Calculated properties

| crystal | symmetry | method | result |
|---|---|---|---|
| Nb1 Pt12 Zn3 | P4/mmm | r²SCAN | occupation n_4d per Nb atom 4.1; mean energy of the filled niobium 4d states measured from the Fermi level -3.92 eV; occupation n_5d per Pt atom 9.0; mean energy of the filled platinum 5d states measured from the Fermi level -3.49 eV; occupation n_3d per Zn atom 10; mean energy of the filled zinc 3d states measured from the Fermi level -7.07 eV |
| CmZrO4 | R-3m | r²SCAN | occupation n_2p per O atom 4.8; normalized first moment of the occupied O 2p projected density of states about the VBM -2.61 eV |
| Ca2 Ir3 V1 | P63/mmc | r²SCAN | occupation n_3d per V atom 3.9; mean energy of the filled vanadium 3d states measured from the Fermi level -2.15 eV; occupation n_5d per Ir atom 8.2; mean energy of the filled iridium 5d states measured from the Fermi level -2.74 eV |
| Pd2 Pt4 Sb1 | P1 | r²SCAN | occupation n_4d per Pd atom 9.3; mean energy of the filled palladium 4d states measured from the Fermi level -2.76 eV; occupation n_5d per Pt atom 9.0; mean energy of the filled platinum 5d states measured from the Fermi level -3.20 eV; occupation n_5s per Sb atom 1.6; mean energy of the filled antimony 5s states measured from the Fermi level -10.59 eV |
| La2YCu2Ga2 | R-3m | r²SCAN | occupation n_5d per La atom 2.4; mean energy of the filled lanthanum 5d states measured from the Fermi level -1.60 eV; occupation n_4f per La atom 0.2; mean energy of the filled lanthanum 4f states measured from the Fermi level -0.98 eV; occupation n_4d per Y atom 2.1; mean energy of the filled yttrium 4d states measured from the Fermi level -2.30 eV |
| Rb2NiCo2S4 | Fmmm | r²SCAN | occupation n_3p per S atom 4.8; normalized first moment of the occupied S 3p projected density of states about the VBM -4.08 eV |
| Co2 Ge4 La1 Y1 | Amm2 | r²SCAN | occupation n_5d per La atom 2.3; mean energy of the filled lanthanum 5d states measured from the Fermi level -2.78 eV; occupation n_4f per La atom 0.2; mean energy of the filled lanthanum 4f states measured from the Fermi level -1.68 eV; occupation n_4d per Y atom 2.1; mean energy of the filled yttrium 4d states measured from the Fermi level -2.64 eV |
| C13H17FO3S | P21 | r2SCAN+rVV10 | occupation n_3p per S atom 1.4; normalized first moment of the occupied S 3p projected density of states about the VBM -6.64 eV; occupation n_2p per F atom 5.3; normalized first moment of the occupied F 2p projected density of states about the VBM -4.08 eV |
| Ba3 F12 In2 | P4/mbm | r²SCAN | occupation n_2p per F atom 5.7; normalized first moment of the occupied F 2p projected density of states about the VBM -1.40 eV |
| B3 Fe1 Mn1 | Cmcm | r²SCAN | occupation n_3d per Mn atom 5.7; mean energy of the filled manganese 3d states measured from the Fermi level -3.24 eV; occupation n_3d per Fe atom 6.7; mean energy of the filled iron 3d states measured from the Fermi level -3.07 eV; occupation n_2p per B atom 2.7; mean energy of the filled boron 2p states measured from the Fermi level -6.02 eV |
| KCN5O3 | P2/c | r²SCAN | occupation n_3p per K atom 6.0; normalized first moment of the occupied K 3p projected density of states about the VBM -12.12 eV; occupation n_2p per C atom 2.0; normalized first moment of the occupied C 2p projected density of states about the VBM -6.37 eV; occupation n_2p per N atom 2.8; normalized first moment of the occupied N 2p projected density of states about the VBM -5.54 eV |
| C13H12N4O2 | P-1 | r2SCAN+rVV10 | occupation n_2p per N atom 3.5; normalized first moment of the occupied N 2p projected density of states about the VBM -5.16 eV |
| Ga4 Ni3 Sr3 | R3m | r²SCAN | occupation n_3d per Ni atom 8.9; mean energy of the filled nickel 3d states measured from the Fermi level -1.79 eV; occupation n_4s per Ga atom 1.4; mean energy of the filled gallium 4s states measured from the Fermi level -6.35 eV; occupation n_4p per Ga atom 2.7; mean energy of the filled gallium 4p states measured from the Fermi level -2.37 eV |
| N3 Sr3 Tc1 | R-3 | r²SCAN | occupation n_4d per Tc atom 5.3; mean energy of the filled technetium 4d states measured from the Fermi level -4.80 eV; occupation n_2p per N atom 4.4; mean energy of the filled nitrogen 2p states measured from the Fermi level -4.00 eV |
| Cu4 La1 Y5 | P4/mmm | r²SCAN | occupation n_3d per Cu atom 9.7; mean energy of the filled copper 3d states measured from the Fermi level -3.16 eV |
| Mg4PdIn | I4/mcm | r²SCAN | occupation n_4d per Pd atom 9.6; mean energy of the filled palladium 4d states measured from the Fermi level -3.62 eV; occupation n_5s per In atom 1.5; mean energy of the filled indium 5s states measured from the Fermi level -6.17 eV; occupation n_5p per In atom 3.6; mean energy of the filled indium 5p states measured from the Fermi level -2.55 eV |
| Ac1 Al1 Pd4 | Cmmm | r²SCAN | occupation n_6d per Ac atom 2.0; mean energy of the filled actinium 6d states measured from the Fermi level -3.14 eV; occupation n_5f per Ac atom 0.5; mean energy of the filled actinium 5f states measured from the Fermi level -2.91 eV; occupation n_4d per Pd atom 9.3; mean energy of the filled palladium 4d states measured from the Fermi level -3.11 eV |
| Ba1 P4 Pd2 | I4/mmm | r²SCAN | occupation n_5p per Ba atom 6.0; mean energy of the filled barium 5p states measured from the Fermi level -13.67 eV; occupation n_4d per Pd atom 9.3; mean energy of the filled palladium 4d states measured from the Fermi level -3.69 eV; occupation n_3p per P atom 3.6; mean energy of the filled phosphorus 3p states measured from the Fermi level -4.62 eV |
| Pt1 Sn1 Sr1 | Pnma | r²SCAN | occupation n_5d per Pt atom 9.2; mean energy of the filled platinum 5d states measured from the Fermi level -3.12 eV; occupation n_5s per Sn atom 1.6; mean energy of the filled tin 5s states measured from the Fermi level -7.52 eV; occupation n_5p per Sn atom 3.1; mean energy of the filled tin 5p states measured from the Fermi level -2.73 eV |
| Au1 Ca2 Ga3 Pd4 | P-4m2 | r²SCAN | occupation n_4d per Pd atom 9.4; mean energy of the filled palladium 4d states measured from the Fermi level -3.31 eV; occupation n_5d per Au atom 9.7; mean energy of the filled gold 5d states measured from the Fermi level -4.67 eV; occupation n_4s per Ga atom 1.4; mean energy of the filled gallium 4s states measured from the Fermi level -6.48 eV |
| As7 Mn6 Ni16 | Fm-3m | r²SCAN | occupation n_4p per As atom 3.9; mean energy of the filled arsenic 4p states measured from the Fermi level -5.63 eV |
| Eu1 F7 Pb1 | P21 | r²SCAN | occupation n_6s per Pb atom 0.8; normalized first moment of the occupied Pb 6s projected density of states about the VBM -7.19 eV; occupation n_6p per Pb atom 0.6; normalized first moment of the occupied Pb 6p projected density of states about the VBM -4.05 eV; occupation n_5d per Eu atom 0.9; normalized first moment of the occupied Eu 5d projected density of states about the VBM -3.11 eV |
| Fe7 Ge6 Ti4 | Im-3m | r²SCAN | occupation n_4p per Ge atom 3.2; mean energy of the filled germanium 4p states measured from the Fermi level -3.77 eV |
| MnGa2TeO8 | Cmmm | r2SCAN+U | occupation n_3d per Mn atom 4.7; normalized first moment of the occupied Mn 3d projected density of states about the VBM -4.26 eV; occupation n_4s per Ga atom 0.5; normalized first moment of the occupied Ga 4s projected density of states about the VBM -6.30 eV; occupation n_4p per Ga atom 0.7; normalized first moment of the occupied Ga 4p projected density of states about the VBM -4.32 eV |